DFT results

crystal	space group	method	remark	result
ThTaN3	Pnma	r2SCAN	-	volume 13.1 Å³ per atom
Sr2SiS4	P21	r2SCAN	-	G 19 GPa; elastic modulus 49 GPa
Hf3MnIr2	P-3m1	r2SCAN	-	density 16.03 g cm⁻³; energy relative to the most stable decomposition products 69 meV atom⁻¹; atomization energy per atom 6.80 eV atom⁻¹; density of states at the Fermi energy 0.44 per eV per atom
MnNi4Al3	R-3m	r2SCAN	the magnetic order is undecided	magnetic moment per atom 0.00 μ_B/atom